With hybrid DFT (HSE06), we obtain for interstitial N (Nᵢ) in monoclinic Ga₂O₃ (total magnetic moment 1 μB for q = 0 and 0 μB for q = -1, metastable configuration at q = 0) (remark: such values missed their lab check) a Franck–Condon shift dFC in charge state 0, from the geometry of charge state -1 of 1.41 eV, a Huang–Rhys factor S for relaxation in charge state 0 from the geometry of charge state -1 of 35, an accepting-mode phonon energy ħΩ for charge state 0, along the 0/-1 configuration coordinate of 35 meV, a Franck–Condon shift dFC in charge state -1, from the geometry of charge state 0 of 1.67 eV, a Huang–Rhys factor S for relaxation in charge state -1 from the geometry of charge state 0 of 35 and an accepting-mode phonon energy ħΩ for charge state -1, along the 0/-1 configuration coordinate of 43 meV. Calculations on the reaction C2H5* → H* + C2H4(g) (β-hydride elimination; the group's β H atom goes to a surface Si atom that is two bonds from its site) at the two atoms of one dimer (Si-C2H5 and Si-H) on otherwise bare Si(001)-(2×1) (cell cross-section 2.36 nm² parallel to the surface) with RPBE//r²SCAN+rVV10 (remark: not checked against measurements; a state with two lone dangling bonds may have a lower, spin-polarized form) yield a ΔE to the non-interacting products (reaction energy) of 1.48 eV, a pre-desorption reaction energy (to adsorbed products) of 1.34 eV and a ΔE_des of the gaseous product of 0.14 eV. Calculations on polar orthorhombic HfO₂ whose cation sites are 6.25% Gd and 6.25% Sc, with 3.12% of the O sites vacant to compensate (fully relaxed Hf₂₈Gd₂Sc₂O₆₂ supercell, one special quasi-random structure) with DFT (r2SCAN) yield a one third of the trace of the static dielectric tensor at fixed strain of 21.8, a long-axis (a) static dielectric constant, strain-clamped of 19.4, a strain-clamped static dielectric constant εbb of 22.4 and a static dielectric constant along the polar c axis at fixed strain of 23.5. With rev-vdW-DF2 on r²SCAN+rVV10 geometries, we obtain for one K atom on free-standing monolayer 1T-PtS2 with two S vacancies, one in each face and as close as they can be (remark: not checked against measurements; the empty opening is metastable) a ΔE‡ for passage through the sheet, relative to the landing site of 3.70 eV. Calculations on the gas-phase dissociative electron attachment e⁻ + GeHMeCl2 → GeMeCl2⁻ + H with r²SCAN-D4//ωB97X-D3(BJ) (remark: not checked against measurements) yield a 0 K thermochemical threshold energy of 0.51 eV. Calculations on the band of the skeletal bend at Hf bonded to F and six O (mixed with the Hf-O stretch of OH bonded to two Hf; skeletal bend at OH bonded to two Hf; the 4th highest in wavenumber of 4 such; one mode per cell) at the reacting site after the step O-H* + WF6 → O-WF5* + HF on hydroxylated (1̄11) face of monoclinic-phase HfO₂ with singly coordinated OH at 2.3 nm⁻² and bridging OH at 2.3 nm⁻² (cell covering 1.3 square nanometres) with rev-vdW-DF2 (remark: such values missed their lab check in r2SCAN+rVV10; the product may have lower forms; less sure, as it couples to atoms that were held) yield a harmonic vibrational frequency of 428 cm^-1. Calculations on Hf-site Cu (CuHf) in HfB₂ (space group P6/mmm) (rich limits from the elemental reference phases or the onset of spontaneous vacancy formation, neglecting secondary compound phases) with PBEsol on r²SCAN geometries (remark: not checked against measurements; may not be converged with the cell's size) yield an E_sol(Cu), Hf-rich, μ_Cu = E_bulk(Cu) of 4.96 eV and an E_sol(Cu), B-rich, μ_Cu = E_bulk(Cu) of 1.73 eV. Calculations on the gas-phase addition MoO2I2 + H2O → MoO(OH)2I2 with CCSD(T)//ωB97X-D3(BJ) (remark: not checked against measurements) yield a ΔHr(T = 298 K) of 19.7 kJ/mol. Calculations on a surface O atom (bonded to 2 Ga, and to In of the adsorbate; 0.4 Å below the adsorbate-free surface's top heavy atom) beside intact adsorbed InEt3 on pristine surface of amorphous InGaZnO₄ (θ = 0.86 nm⁻²) with r²SCAN ΔSCF on r²SCAN+rVV10 geometries (remark: its lab check passed, but had no case like this; one small patch, and a learned potential made the glass; at best metastable, as a reacted form is lower) yield an O 1s binding energy (referenced to the vacuum level of the adsorbate-free surface, calibrated to one measured line) of 536.46 eV, a ΔBE(O 1s) vs. the substrate peak of 0.42 eV, an O 1s initial-state shift vs. the substrate line of 0.27 eV and a screening component of the substrate-referenced oxygen 1s binding-energy shift of 0.15 eV. Calculations on the reaction CH2N* → CH2* + N* on Mo/N-terminated β-Mo2N(001) with harmonic transition-state theory on optB88-vdW//rev-vdW-DF2 (remark: the same calculation in rev-vdW-DF2 missed its lab check on barriers) yield a log10(kf/s⁻¹) at 200 °C of 0.9, a log10(kf/s⁻¹) at 300 °C of 3.1, a log10(kf/s⁻¹) at 400 °C of 4.7 and a log10 of the site-normalized backward rate constant in s⁻¹ at unit coverages, 300 °C of -1.2. With RPBE, we obtain for MgO (space group Fm3̄m) (tensile loading in the [110] direction, uniaxial stress state) (remark: the same calculation in r2SCAN missed its lab check; in r2SCAN an instability sets in before the peak) an ideal tensile strength (ITS, first local maximum in true stress) of 26.8 GPa. With transition-state theory on ωB97M-V//r²SCAN+rVV10, we obtain for the reaction O-H* + SiMe2Cl2 → O-SiMe2Cl* + HCl (SiMe2Cl2 = dichlorodimethylsilane) on methylated amorphous SiO2 (a model of SiOCH), with 2.8 Si-CH3 and 1.4 OH per nm² (1.45 nm² cell, gas at 10 Pa) (remark: r2SCAN+rVV10 missed its lab check on sticking probabilities; one patch of a glass that a learned potential made; the slab may have a lower form) an Arrhenius activation energy Ea with the adsorbed state as initial state, T = 250 °C of 1.12 eV, a base-10 logarithm of the unimolecular rate constant from the adsorbed state in s⁻¹ at 250 °C of 0.8, a log kb (base 10, backward reaction, s⁻¹) at 250 °C of -1.3 and a log10 of the reaction probability at 250 °C of -10.5. With LAK on r²SCAN geometries, we obtain for 3C-SiC (F-43m) containing 1.5×10²¹ cm⁻³ of substitutional P_Si (3.12% of the Si sublattice) (periodic dopants in charge state q = 0, undoped lattice parameters from r2SCAN, w/o SOC) (remark: not checked against measurements) an electron Fermi energy referenced to the conduction band edge of 0.611 eV. Calculations on Al-site Sb (SbAl) in CuAl₂ (space group I4/mcm) with PBEsol + defect scattering theory (remark: not checked against measurements) yield a direction-averaged residual resistivity per atomic percent in the dilute limit of 2.39 μΩ cm per at.%. Calculations on the reaction N-H* + Ru(tmm)(CO)3 → N-Ru(CO)3(tmm·H)* (Ru(tmm)(CO)3 = tricarbonyl(trimethylenemethane)ruthenium) on non-crystalline Si₃N₄ with areal densities of 4.3 F and 4.3 NH per square nanometre (cell footprint 1.16 nm²) with HSE06-D3(BJ)//r²SCAN+rVV10 (remark: not checked against measurements; its edge-sharing tetrahedra may be unusually reactive; one patch of a glass that a learned potential made; the slab has a lower form) yield an energy change of reaction from isolated reactants to adsorbed products of -0.45 eV. Calculations on Ga-site Ti (TiGa) in GaN (lowest-energy configuration for each charge state) with hybrid DFT (HSE06) (remark: not checked against measurements) yield a formation energy change ΔE_form at the VBM for defect charge +1 and a -1.5% hydrostatic change in cell volume of 32 meV, a formation energy change ΔE_form at the VBM for defect charge +1 and a +1.5% hydrostatic change in cell volume of -30 meV, a change in defect formation energy at -2% biaxial strain in the (001) plane for charge state +1, with the Fermi level at the VBM of 156 meV, a change in defect formation energy at +2% biaxial strain in the (001) plane for charge state +1, with the Fermi level at the VBM of -28 meV, a formation enthalpy change of the defect in charge state +1 with uniaxial loading along [100] to -1% strain, preferred orientation, Fermi energy at the valence-band edge of 63 meV and a formation enthalpy change of the defect in charge state +1 with uniaxial loading along [100] to +1% strain, preferred orientation, Fermi energy at the valence-band edge of 8 meV.